## V6RuSi in Pm-3
r2SCAN results
bulk modulus B0: 223 GPa

## Ba3CaNb2O9 (barium calcium niobate) in P-3m1
r2SCAN results
bulk modulus B0: 130 GPa

## YScAg2Sn2 in P3m1
r2SCAN results
bulk modulus B0: 81 GPa

## Ir4PdIn5 in P4/mmm
r2SCAN results
bulk modulus B0: 182 GPa

## Pd3Cu2Au3 in Immm
r2SCAN results
bulk modulus B0: 168 GPa

## NbRhGe in F-43m
r2SCAN results
bulk modulus B0: 190 GPa

## C2H8Co3O10S2 in P21/c
r2SCAN+rVV10 results
bulk modulus B0: 46 GPa

## Ni9IrPt2 in P4/mmm
r2SCAN results
bulk modulus B0: 228 GPa

## cryolite-type trisodium hexafluoromanganate
r2SCAN+U results
bulk modulus B0: 52 GPa

## LaPdAs in P63/mmc
r2SCAN results
bulk modulus B0: 99 GPa

## Cu6MnTaS8 in P-4m2
r2SCAN results
bulk modulus B0: 43 GPa

## ScNi in Pm-3m
r2SCAN results
bulk modulus B0: 117 GPa

## antiperovskite Y3TlC in Pm-3m
r2SCAN results
bulk modulus B0: 83 GPa

## ordered Ge0.5Si0.5 in P21
r2SCAN results
bulk modulus B0: 84 GPa

## Sc2TiAlC in P4/mmm
r2SCAN results
bulk modulus B0: 121 GPa

## Ti3MnB4 in Pmmm
r2SCAN results
bulk modulus B0: 219 GPa